Computed values

Formula & Symmetry & System & Theory & Remark & Hole mass (harmonic mean over directions) [m_e] \\
\hline
Ca$_{4}$GeN$_{4}$ & No. 14 & biaxial ε$_{∥}$ = +3%, (010) plane & r2SCAN+D3(BJ)-ATM & doubtful & 1.086 \\
hexagonal BN & - & biaxially strained by +2% in the (0001) plane, cell otherwise fixed & rVV10 & doubtful & 0.986 \\
HfSnTi$_{2}$O$_{8}$ & No. 3 & - & WC & doubtful & 2.627 \\
Li$_{2}$CuW$_{2}$O$_{8}$ & No. 2 & under uniaxial strain of +1.5% in the [100] direction & GGA-PBE & doubtful & 1.621 \\